Calculated properties

Bi3In3Tm10 (P-62m) | r2SCAN+rVV10 | Wad on Al(001) (r²SCAN+rVV10) 1.93 J m-2 | interface energy with Al(001) (r2SCAN+rVV10) 0.50 J m-2 | ratio of work of adhesion to work of cohesion for the interface with Al(001) (DFT, r2SCAN+rVV10) 0.788
FeZn (P4/mmm), partner: Al(001), face: (1 0 1) | r2SCAN+rVV10 | Wad on Al(001) (r²SCAN+rVV10) 2.83 J m-2